We ran r²SCAN+rVV10 on a free-standing (112) film of 8 cation layers cut from tetragonal (P42/nmc) Hf0.5Zr0.5O2 (indexed on a 3.6 × 3.6 × 5.2 Å cell, Hf and Zr in alternate planes, with 3 × (O added as a peroxide) on each face per 37 Å² cell) (remark: not checked against measurements; it may have no barrier to the lower form; only metastable) and found that its surface stress along the 5.06 Å cell edge (tensile positive) is -1.54 N/m, its τ_⊥ (surface stress normal to the 5.06 Å cell edge, tension positive) is 2.75 N/m and its absolute value of the shear surface stress τ_xy with x parallel to the 5.06 Å lattice vector is 0.13 N/m.
When an unsupported 4-cation-layer (101) slab cleaved from ferroelectric o-ZrO2 (Pca21) (1 O²⁻ relocated to the positive face from the negative face for every 74 Å², 1 by 2 surface cell, polar direction parallel to c) is calculated with r²SCAN+rVV10 (remark: not checked against measurements; it may have no barrier to the lower form; only metastable), the surface stress along the 5.06 Å cell edge (tensile positive) is -0.55 N/m, the τ_⊥ (surface stress normal to the 5.06 Å cell edge, tension positive) is 5.29 N/m and the absolute value of the shear surface stress τ_xy with x parallel to the 5.06 Å lattice vector is 0.99 N/m.